Simulation summary

compound, case, theory, remark, E_a (from the adsorbed state) [eV], E_TS (relative to separated reactants) [eV]
α-SiO2 (cristobalite) (101) functionalized with 4.9 NH2 groups per nm², "etch step (*O)3Si(NH2) + HF(g) → (*O)2SiF(NH2) + *OH (HF breaking the Si-O back bond), lateral cell size: 1.63 nm²", r2SCAN+rVV10, "this method missed its lab check on barriers; a higher saddle may lie on the way; the saddle covers only a later part of the step; the surface is metastable, as it has a lower form", 1.42, 0.71